Within r2SCAN+rVV10, monoclinic NdSCl in P2$_{1}$/c (remark: 4f moments left out) is found to have a magnetic moment of 0.00 μB/atom.

tetragonal intermetallic LaSc$_{4}$Pd$_{5}$ in P4/mmm was studied in r²SCAN, where its ΔH$_{f}$ equals -0.88 eV/atom.